First-principles data

## orthorhombic TaMg2N3 (No. 36)
Boltzmann equation in r2SCAN results
share of the lattice thermal conductivity that is tunnelling between modes at 300 K by the Boltzmann equation in r2SCAN: 0.45 %
ratio of the best direction's lattice thermal conductivity to the worst's at 300 K by the Boltzmann equation in r2SCAN: 1.20
lattice thermal conductivity in its worst direction at 300 K by the Boltzmann equation in r2SCAN: 31.37 W/(m K)
mean width of the phonons, as a share of their frequency, in r2SCAN at 300 K: 0.6 %
mean lattice thermal conductivity at 300 K by the Boltzmann equation in r2SCAN: 33.75 W/(m K)

## SrSn2P2 (R-3m)
r²SCAN results
volume: 26 Å³ per atom